{"compound": "ZrHfBI2", "space_group": "P3m1", "system": "wavelength: 633, thickness: 10", "method": "r2SCAN", "b* value": -4, "C*_ab": 13, "total solar absorptance of a smooth, flat surface [%]": 65, "T_vis (10 nm film) [%]": 70, "width of the energy window where the principal components of Re ε differ in sign [eV]": 0.61}
{"compound": "AuCs2C6", "space_group": "P-3m1", "system": "wavelength: 633, thickness: 10", "method": "PBE", "b* value": -27, "C*_ab": 27, "total solar absorptance of a smooth, flat surface [%]": 64, "T_vis (10 nm film) [%]": 93, "width of the energy window where the principal components of Re ε differ in sign [eV]": 0.41}
{"compound": "B2 ScPt", "space_group": "Pm-3m", "system": "wavelength: 633, thickness: 10", "method": "PBE", "b* value": 39, "C*_ab": 40, "total solar absorptance of a smooth, flat surface [%]": 38, "T_vis (10 nm film) [%]": 61, "width of the energy window where the principal components of Re ε differ in sign [eV]": 0.00}
{"compound": "Cu2AgS2", "space_group": "P-421m", "system": "wavelength: 633, thickness: 200", "method": "PBEsol", "b* value": -10, "C*_ab": 11, "total solar absorptance of a smooth, flat surface [%]": 66, "visible light transmittance of a film 200 nm thick [%]": 6, "width of the energy window where the principal components of Re ε differ in sign [eV]": 0.00, "633 nm reflectivity contrast between light polarizations [points]": 5}
{"compound": "Ag3Cs4Cl3", "space_group": "R-3m", "system": "wavelength: 633, thickness: 10", "method": "r2SCAN", "b* value": 61, "C*_ab": 63, "total solar absorptance of a smooth, flat surface [%]": 54, "visible light transmittance of a film 10 nm thick [%]": 93, "width of the energy window where the principal components of Re ε differ in sign [eV]": 1.57, "633 nm reflectivity contrast between light polarizations [points]": 42}
{"compound": "Mg3Pd3GeSb2", "space_group": "Imm2", "system": "wavelength: 633, thickness: 10", "method": "PBEsol", "b* value": 0.00, "C*_ab": 48, "total solar absorptance of a smooth, flat surface [%]": 33, "visible light transmittance of a film 10 nm thick [%]": 76, "width of the energy window where the principal components of Re ε differ in sign [eV]": 0.00, "633 nm reflectivity contrast between light polarizations [points]": 3}
{"compound": "MgCu2Al", "space_group": "Fm-3m", "system": "wavelength: 250, thickness: 10", "method": "PBEsol", "b* value": -5, "C*_ab": 6, "total solar absorptance of a smooth, flat surface [%]": 27, "visible light transmittance of a film 10 nm thick [%]": 10, "width of the energy window where the principal components of Re ε differ in sign [eV]": 0.00, "250 nm reflectivity contrast between light polarizations [points]": 0}
{"compound": "Hf3CN2", "space_group": "Immm", "system": "wavelength: 800, thickness: 10", "method": "PBEsol", "b* value": 52, "C*_ab": 53, "total solar absorptance of a smooth, flat surface [%]": 29, "visible light transmittance of a film 10 nm thick [%]": 72, "width of the energy window where the principal components of Re ε differ in sign [eV]": 0.00, "800 nm reflectivity contrast between light polarizations [points]": 6}
{"compound": "MgSrSi3", "space_group": "I4mm", "system": "wavelength: 300, thickness: 10", "method": "PBEsol", "b* value": -2, "C*_ab": 5, "total solar absorptance of a smooth, flat surface [%]": 35, "visible light transmittance of a film 10 nm thick [%]": 19, "width of the energy window where the principal components of Re ε differ in sign [eV]": 0.74, "300 nm reflectivity contrast between light polarizations [points]": 22}
{"compound": "Sn4NiLu", "space_group": "Cmcm", "system": "wavelength: 633, thickness: 10", "method": "PBEsol", "b* value": 5, "C*_ab": 5, "total solar absorptance of a smooth, flat surface [%]": 34, "visible light transmittance of a film 10 nm thick [%]": 16, "width of the energy window where the principal components of Re ε differ in sign [eV]": 0.00, "633 nm reflectivity contrast between light polarizations [points]": 4}
{"compound": "AuNa2C6", "space_group": "P-3m1", "system": "wavelength: 633, thickness: 10", "method": "PBE", "b* value": -25, "C*_ab": 26, "total solar absorptance of a smooth, flat surface [%]": 56, "T_vis (10 nm film) [%]": 87, "width of the energy window where the principal components of Re ε differ in sign [eV]": 0.77}
{"compound": "Sn3Cd3Lu2", "space_group": "R-3m", "system": "wavelength: 633, thickness: 10", "method": "r2SCAN", "b* value": 3, "C*_ab": 4, "total solar absorptance of a smooth, flat surface [%]": 28, "visible light transmittance of a film 10 nm thick [%]": 16, "width of the energy window where the principal components of Re ε differ in sign [eV]": 0.00, "633 nm reflectivity contrast between light polarizations [points]": 4}